Simulation summary

Task: estimate the r2SCAN molecular dynamics result for the C knock-on in CSi (F-43m) (bonded to 4 Si, 184-atom cell at 0 K, kicked along [0.17 -1 0.01], 48° from pointing at a bonded neighbour, on a line that passes 0.7 Å from the C atom 4.3 Å ahead) (remark: not checked against measurements; from the kinematics of one head-on collision with a free atom).
Answer: minimum incident Xe ion energy to transfer the threshold displacement energy (any surviving defect) 64.1 eV and threshold electron energy for any lasting knock-on damage 98.4 keV

Task: estimate the harmonic transition-state theory on rev-vdW-DF2 result for the reaction SiCH2CHCH2* → CH2CHCH2* + Si* on Ni-terminated δ-Ni2Si(100) (axes b < a < c) (remark: this method missed its lab check on barriers).
Answer: base-10 logarithm of the forward reaction rate constant in s⁻¹ at 200 °C 3.4, base-10 logarithm of the forward reaction rate constant in s⁻¹ at 300 °C 5.2 and base-10 logarithm of the forward reaction rate constant in s⁻¹ at 400 °C 6.4

Task: estimate the PBEsol ΔSCF on r2SCAN+rVV10 geometries result for a surface W atom (bonded to 10 W, and to C of the adsorbate; level with the adsorbate-free surface's top heavy atom; one of 2 alike) beside reacted GaMe3 (split into CH3Ga (on W) and 2 × CH3 (on W)) on bare W(110) (coverage 0.88 per nm²) (remark: its lab check passed, but had no case like this; other products may be lower).
Answer: W 4f7/2 core-level binding energy relative to EF (calibrated against one experimental peak) 31.22 eV and W 4f7/2 BE shift from the substrate signal -0.17 eV

Q: What does r2SCAN+rVV10//rev-vdW-DF2 give for the decomposition of chemisorbed or physisorbed SiF2 to surface-bound SiF and F on Si/Ti-terminated Ti5Si3(0001) (remark: the same calculation in rev-vdW-DF2 missed its lab check; run without spin, with rev-vdW-DF2's change with spin added; the program warned about an electronic state; the barrier may be too low, as DFT didn't follow the whole path)?
A: The intrinsic activation energy of the surface step, from the adsorbed reactant is 0.65 eV and the TS energy vs. gas-phase reactant is -2.41 eV.

Q: What does r2SCAN+rVV10 give for β-Si3N4(0001) (6.0 NH2/nm², 6.0 NH/nm²) after uptake of 1.3 HCl/nm² (1.50 nm² cell)?
A: The ⟨q_Bader⟩ before modification, surface N sites taking up 1 added H is -1.57 e and the mean atoms-in-molecules (AIM) Bader charge after the modification for surface N having 1 added H in its coordination shell is -1.47 e.

Task: estimate the optB88-vdW//rev-vdW-DF2 result for the decomposition of surface-bound MoO2Br2 to surface-bound MoOBr2 and O on Mo(110) already carrying 10.7 O adatoms per nm² (1.12 nm² cell) (remark: the same calculation in rev-vdW-DF2 missed its lab check on clean surfaces' barriers; the layer has a lower arrangement that the search missed; the saddle has no imaginary mode on a rigid slab; the layer rearranges into a higher form than its reference, and a lower one may exist; an earlier saddle may be higher).
Answer: TS energy vs. gas-phase reactant -2.22 eV and ΔETS relative to the clean surface (gas-phase reference for both) 2.81 eV

Task: estimate the DD-r2SCAN result for Cl_i in Si (net spin 0 μB at charge +1 and 1 μB at charge 0) (remark: such values missed their lab check).
Answer: ΔE_rel at q = +1, initial geometry q = 0 0.11 eV, Huang–Rhys factor in charge state +1, starting from the geometry of charge state 0 4.2, ħΩ (charge +1, +1/0 configuration coordinate) 26 meV, ħΩ (charge 0, +1/0 configuration coordinate) 13 meV and FWHM at 0 K of the luminescence from hole capture by a centre of charge 0 0.16 eV

Q: What does r2SCAN-D4//ωB97X-D3(BJ) give for the gas-phase electron-impact dissociative ionization SnI3 + e⁻ → SnI2⁺ (rearranged) + I + 2e⁻ (remark: not checked against measurements)?
A: The Eth (thermochemical, 0 K) is 9.83 eV.

Q: What does RPA@PBEsol//r2SCAN+rVV10 give for SiMe3Cl adsorbed on α-cristobalite SiO2(101) with 4.9 F per nm² (coverage 0.61 per nm², intact) (remark: not checked against measurements)?
A: The adsorption energy (negative if bound) is -0.31 eV.

Task: estimate the transition-state theory on optB88-vdW//r2SCAN+rVV10 (no better than guessing on published processes) result for the initial uptake of MoO2Cl2 with no inhibitor on a-WO3 (4.1 OH/nm², model of W native oxide) vs. a-HfO2 (6.7 OH/nm²) (precursor at 10 Pa) (remark: r2SCAN+rVV10 missed its lab check on sticking probabilities; first steps on ideal surfaces, not a film's selectivity; one patch of a glass that a learned potential made; the limits are for a further step that takes 1 s or no time; this approach missed its lab check on selectivity; uptake on oxidised W may be too low).
Answer: lower bound on log10 of the oxidized W:HfO2 uptake-rate ratio at 250 °C -2.4, lower bound on log10 of the oxidized W:HfO2 uptake-rate ratio at 400 °C -2.9, lower bound on log10 of the oxidized W:HfO2 uptake-rate ratio at 550 °C -3.1, upper bound on log10(rox-W/r_HfO2) at 250 °C -0.6, upper bound on log10(rox-W/r_HfO2) at 400 °C -1.4 and upper bound on log10(rox-W/r_HfO2) at 550 °C -1.9

Q: What does HSE06 hybrid DFT give for wurtzite GaN with 12.5% Sr and 12.5% Ti on the cation sublattice (stress-free, one quasi-random Ga36Sr6Ti6N48 cell) (remark: not checked against measurements)?
A: The a is 3.302 angstrom and the cell parameter c is 5.278 angstrom.

Q: What does r2SCAN meta-GGA give for an O vacancy with added 2 H near the interface of amorphous SiO2 on amorphous InGaZnO4 (model 2) (1.2 Å into the amorphous InGaZnO4 from interface 1) (remark: one site in one model; the defect moves or rebonds away from this site; a nearby site is lower; a lower structure may be missing; the passivant doesn't stay bonded at the defect; an unsure charge correction; not checked against measurements)?
A: The reaction energy of passivation with H2 as the atomic reservoir, EF at midgap of amorphous InGaZnO4 (negative if exothermic) is -3.63 eV.

Q: What does optB88-vdW//rev-vdW-DF2 give for the cyclo[C(CH2CH3)CH2CH2CH2CHCH] surface species on ruthenium (10-15) (remark: the same calculation in rev-vdW-DF2 missed its lab check)?
A: The E_form using CH4 gas and H2 gas as references is 4.20 eV.

Task: estimate the B2GP-PLYP-D3(BJ)//ωB97X-D3(BJ) result for InHCl⁻ formation by electron attachment to gas-phase InHFCl with loss of a neutral fluorine atom (remark: not checked against measurements).
Answer: Eth (thermochemical, 0 K) 2.56 eV

Task: estimate the HSE06 hybrid DFT result for B_i in rhombohedral BaO3Ti (remark: this charge state isn't settled).
Answer: minimum B–O interatomic distance in charge state +3 1.35 angstrom and minimum B–O interatomic distance in charge state +2 1.36 angstrom

Q: What does r2SCAN meta-GGA give for an O atom (bonded to 2 Ga and 1 Zn; 2.62 Å from the defect) at interstitial H (charge -1; as a hydroxyl; nearest metals Zn at 2.4 Å, Ga at 2.4 Å, Zn at 2.4 Å, Zn at 2.7 Å and Zn at 2.7 Å) in amorphous Ga-Zn-O with Ga:Zn = 1:2 (remark: such values missed their lab check; a learned potential made the glass; metals trap two of the electrons, and in HSE06 such forms are almost never as stable as charge +1)?
A: The nuclear quadrupole coupling constant C_Q of ¹⁷O is 5.70 MHz and the EFG asymmetry parameter η is 0.52.